Computed values

Within r2SCAN, Pt at the Σ9 (221)[1-10] symmetric tilt grain boundary in bcc Mo (substituting for Mo 0.8 Å from the boundary plane, one solute atom per 0.89 nm²) (remark: this method missed its lab check) is found to have a solute segregation energy, referenced to a substitutional site in bulk Mo (negative values favour segregation) of -1.74 eV.